DFT results

With DFT (PBEsol), we obtain for monoclinic Cd2 Ge2 P3 Sb1 in C2, monoclinic a lowest optical phonon at the zone centre (negative if imaginary) of 48.53 cm⁻¹.
Calculations on tetragonal Ba1 Mg1 Se4 Sn1 in P4/nbm, tetragonal (on the lattice of BaMgTiSe4) with r²SCAN+SOC yield a calculated band gap of 2.0 eV.
With hybrid DFT (HSE06), we obtain for tetragonal B2 Co1 Ir1 Sr1 in I-4m2, tetragonal a lowest optical phonon at the zone centre (negative if imaginary) of 100.3 cm⁻¹.
Calculations on hexagonal Cu1 Hf1 Sn1 in P63mc, hexagonal (+2% uniaxial strain along [1-100]) with DFT-LDA yield a density of states within about 0.2 eV of the Fermi level of 0.389 states/eV per atom.
With hybrid DFT (HSE06), we obtain for monoclinic Ag4 Cd2 S1 Se7 Si2 in Pm, monoclinic a volume of 26 Å³ per atom.
Calculations on trigonal Hf2 S2 Se4 Sn1 in P3m1, trigonal (-2% uniaxial strain along [11-20]) with r²SCAN+D3(BJ) yield a lowest optical phonon at the zone centre (negative if imaginary) of 17.24 cm⁻¹.
With MACE-MPA-0+D3(BJ) (machine-learned potential), we obtain for monoclinic antimony sulphoiodide in C2/m, monoclinic (remark: without LO-TO splitting) a highest zone-center phonon of 307 cm⁻¹.
With DFT-LDA, we obtain for trigonal S1 Sb2 Sc3 in P-3m1, trigonal a formation energy of -1.4 eV per atom.
With SevenNet-0 (machine-learned potential), we obtain for orthorhombic Ba2 N1 O3 Ta1 in Cmcm, orthorhombic a formation energy of -2.5 eV per atom.
Calculations on cubic Hf1 Ru2 Zr1 in Fm-3m, cubic (on the lattice of ZrNbRu2) with AM05 yield a density of states within about 0.2 eV of the Fermi level of 0.224 states/eV per atom and a mean Fermi velocity of 5.066 10⁵ m/s.
Calculations on hexagonal Be1 N1 Na1 in P63/mmc, hexagonal with DFT (PBEsol) yield a volume of 10 Å³ per atom.
Calculations on rhombohedral Br2 H1 K1 in R-3m, rhombohedral with DFT (r2SCAN) yield a volume of 36 Å³ per atom.
Calculations on tetragonal O4 Pt1 Sn1 in I41md, tetragonal with DSH yield a calculated smallest direct gap of 3.509 eV.
Calculations on tetragonal Au1 Ca8 Pd3 in P422, tetragonal with DFT (PBEsol) yield a lowest optical phonon at the zone centre (negative if imaginary) of 16.56 cm⁻¹.
Calculations on cubic lithium tetrathioantimonate in P-43m, cubic with DFT (r2SCAN) yield a lowest optical phonon at the zone centre (negative if imaginary) of 126.2 cm⁻¹.
Calculations on trigonal Sc2CH2 in P-3m1, trigonal (-0.5% biaxial strain in the (0001) plane) with DFT (r2SCAN) (remark: without LO-TO splitting) yield a highest zone-center phonon of 1173 cm⁻¹.
Calculations on monoclinic Ga1 I4 In2 Na1 in P2/m, monoclinic with WC yield a hole mass (harmonic mean over directions) of 0.256 m_e.
With PET-OMat-S (machine-learned potential), we obtain for AuAlSe2 in C2/c an elastic Debye temperature of 225.5 K.
With SevenNet-0 (machine-learned potential), we obtain for Nb2V2CN3 in P2/m a volume of 10 Å³ per atom.
With hybrid DFT (HSE06), we obtain for cubic Ag1 Ru1 Sn1 Zn1 in F-43m, cubic (remark: doubtful: differences from other cells or methods may come from unequal k-meshes, smearings or other settings; without LO-TO splitting) a highest zone-center phonon of 168 cm⁻¹.
With hybrid DFT (HSE06), we obtain for orthorhombic Ge2 Mg1 O5 in Cmcm, orthorhombic a calculated band gap of 4.4 eV.
Calculations on orthorhombic C1 N2 Nb1 W2 in Imm2, orthorhombic with DFT (PBEsol) yield a phonon-limited resistivity at 300 K of 26 μΩ cm.
Measurements on CdSe (P63mc) find a density of 5.74 g/cm³ (300 K). With DFT (r2SCAN), we obtain for CdSe in R3m a lattice constant a of 4.339 Å, a lattice constant c of 63.72 Å, a density of 5.507 g/cm³ and a mean distance to the nearest neighbour of 2.656 Å.
With DFT (r2SCAN), we obtain for trigonal Cu2 P2 Pb1 Sr1 in P-3m1, trigonal (on the lattice of SrPbCu2As2) (remark: without LO-TO splitting) a highest zone-center phonon of 204 cm⁻¹.
With rVV10, we obtain for Ti3S3Se2Te in P3m1 a formation energy of -1.2 eV per atom.
Calculations on monoclinic Cd1 Hg1 S8 Sb4 in C2/m, monoclinic with vdW-DF-C09 yield a formation energy of -0.5 eV per atom.
With hybrid DFT (HSE06), we obtain for orthorhombic Ag1 Cu2 Sr2 in Immm, orthorhombic (remark: doubtful: it includes the strain energy of another functional's geometry) a formation energy of -0.1 eV per atom.
Calculations on ScPd2Cu in I4/mmm with optB88-vdW yield a formation energy of -0.7 eV per atom.
With DFT (PBEsol), we obtain for tetragonal As1 Ba1 H1 Hg1 in P4/nmm, tetragonal (-1.5% biaxial strain in the (001) plane) a volume of 22 Å³ per atom.
With HSE06+D3(BJ), we obtain for monoclinic Hf1 O6 Ti1 in Pm, monoclinic a calculated band gap of 3.9 eV.
Calculations on rhombohedral Br6 Cs1 In2 Y1 in R3, rhombohedral (on the lattice of CsLaIn2Br6) with hybrid DFT (HSE06) (remark: without LO-TO splitting) yield a highest zone-center phonon of 174 cm⁻¹.
Calculations on rhombohedral P2 Sc1 Y1 in R-3m, rhombohedral with PET-OMAD-S (machine-learned potential) yield a volume of 20 Å³ per atom.